Simulation summary

V₂AlC in R3̄m, No. 166 / DFT (r2SCAN) / nearest-neighbour bond length d(V–C): 2.01 Å / nearest-neighbour bond length d(V–Al): 2.78 Å
AuRhTe4 in P2/m / r2SCAN+rVV10 / Au 5d projected DOS at the Fermi level (states/eV per Au atom): 0.11 / Rh 4d projected DOS at the Fermi level (states/eV per Rh atom): 0.24 / Te 5s projected DOS at the Fermi level (states/eV per Te atom): 0.016 / Te 5p projected DOS at the Fermi level (states/eV per Te atom): 0.22
Hf₆RuGa₂ in P6̄2m, No. 189, 99Ru Mössbauer spectrum / DFT (r2SCAN) / δ(Ru) relative to metallic Ru: 0.19 mm/s / ruthenium nuclear quadrupole coupling e²Qq: 1.25 mm/s / ruthenium electric field gradient (V_zz): 16.2 ×10²¹ V/m² / (V_xx − V_yy)/V_zz at the Ru site: 0.00
Pt₂B in Fddd, No. 70 / DFT (r2SCAN) / elastic constant C11: 416 GPa / elastic constant C12: 246 GPa / elastic constant C13: 145 GPa / elastic constant C22: 287 GPa / elastic constant C23: 151 GPa / elastic constant C33: 455 GPa
YSc₂SnB in P4/mmm, No. 123 / DFT (r2SCAN) / Y 4d projected DOS at the Fermi level (states/eV per Y atom): 0.24 / Sc 3d projected DOS at the Fermi level (states/eV per Sc atom): 0.29 / Sn 5s projected DOS at the Fermi level (states/eV per Sn atom): 0.001 / Sn 5p projected DOS at the Fermi level (states/eV per Sn atom): 0.029 / B 2p projected DOS at the Fermi level (states/eV per B atom): 0.18
KNdP4O12 in C2/c / DFT (r2SCAN) (remark: 4f levels left out) / dE_g/dP: 132 meV/GPa / computed volume deformation potential of the band gap a_V: -4.01 eV / computed direct band gap deformation potential ∂E_g,dir/∂ln V: -4.01 eV / incompressibility K: 30.3 GPa
C₁₀H₁₂N₄OS in P1̄, No. 2 / r2SCAN+rVV10 shifted to the HSE06 gap / n_∞: 1.80 / high-frequency dielectric constant ε_∞: 3.24 / refractive index n (λ = 589 nm): 1.84 / Δn (long-wavelength limit): 0.415 / birefringence at a wavelength of 589 nm: 0.467 / Abbe number: 24
ScNiRh in Imma, No. 74 / DFT (r2SCAN) / perceptual lightness L*: 84 / CIELAB a* (+ red, − green): -1 / CIELAB b* (+ yellow, − blue): 2 / chroma (C*_ab): 2